Ba4Cl3F5 in Pm, no. 6
functional: GGA-PBEsol
static dielectric constant κ: 11.1

BaSr3Cl8 in Pm-3m
functional: GGA-PBEsol
static dielectric constant κ: 7.9

ordered LiBa0.5Sr0.5F3 in P4/mmm, no. 123
functional: GGA-PBEsol
static dielectric constant κ: 21.5

PbSb2O6 in P-31m, no. 162
functional: GGA-PBE
static dielectric constant κ: 17.5